{"formula": "orthorhombic LiSeH", "sg": "Ama2", "xc": "DFT-r2SCAN", "hole effective mass along the a axis [mₑ]": 0.46, "hole effective mass along c [mₑ]": 1.7, "b-axis hole effective mass [mₑ]": 1.8}